With PBEsol on rescaled r²SCAN geometries, we obtain for C at a vacancy trap on the N sublattice of cubic titanium nitride (Fm-3m) (C at a site neighboring 6 Ti) (remark: not checked against measurements) an interstitial C–vacancy binding energy without zero-point correction (positive = attractive) of 6.74 eV and a trapping energy of interstitial carbon at the vacancy (positive if trapping is favourable, including r2SCAN zero-point energy) of 6.74 eV.